DFT results

Task: estimate the r2SCAN result for the (10-10) surface of Mo7Cr (R-3m).
Answer: surface energy σ 3.09 J m-2

Task: estimate the r2SCAN result for the (1 2 0) surface of orthorhombic ordered Cd0.75Zn0.25O (Pmn21).
Answer: surface energy σ 0.98 J m-2

Q: What does r2SCAN give for the (201) surface of Hf2Cr2C3 (C2/m)?
A: The surface energy σ is 2.11 J m-2.

Task: estimate the r2SCAN result for the (1 2 0) surface of triclinic Ti3Zr12Pb16AgO48 (P1).
Answer: surface energy σ 1.02 J m-2

Q: What does r2SCAN give for the (1 1 1) surface of tetragonal Ga2Zn3Ge3N8 (P-4) (remark: may be polar)?
A: The surface energy σ is 2.42 J m-2.

Q: What does r2SCAN+rVV10 give for the (0 0 1) surface of tetragonal LaTlTe4 (P4/nbm)?
A: The surface energy σ is 0.27 J m-2.

Task: estimate the r2SCAN+rVV10 result for the (2 2 -1) surface of monoclinic P (C2/m).
Answer: surface energy σ 0.15 J m-2

Q: What does r2SCAN give for the (1 0 -2) surface of monoclinic V32N3 (P2/m)?
A: The surface energy σ is 2.59 J m-2.

Q: What does r2SCAN+rVV10 give for the (2 0 1) surface of orthorhombic InY4Te3 (Cmmm)?
A: The surface energy σ is 0.67 J m-2.

Task: estimate the r2SCAN+rVV10 result for the (101) surface of Ba2ZnN2 (I4/mmm).
Answer: surface energy σ 0.74 J m-2

Task: estimate the r2SCAN result for the (1 0 0) surface of cubic Ni2Nb (Fd-3m).
Answer: surface energy σ 2.65 J m-2

Task: estimate the r2SCAN result for the (0 1 2) surface of monoclinic Mo2Hg2O7 (P2/c).
Answer: surface energy σ 0.33 J m-2

Q: What does r2SCAN give for the (1 2 0) surface of orthorhombic Ga2SiSe (Pna21)?
A: The surface energy σ is 0.64 J m-2.

Task: estimate the r2SCAN+rVV10 result for the (2 1 3) surface of tetragonal Cu2AgPTe4 (I-42m).
Answer: surface energy σ 0.48 J m-2

Task: estimate the r2SCAN result for the (2 1 0) surface of CsCl-type ZnTi.
Answer: surface energy σ 2.22 J m-2

Task: estimate the r2SCAN result for the (1 2 1) surface of tetragonal Sn16Cd7Be8SrP32 (P-4).
Answer: surface energy σ 0.77 J m-2